Simulation summary

Cd₃Zn₂Se₃TeS (#8) | HSE06 | Cd₃Zn₂Se₃Te₂–Cd₃Zn₂Se₃S₂ mixing energy (Cm endmembers as reference) 12.27 meV atom⁻¹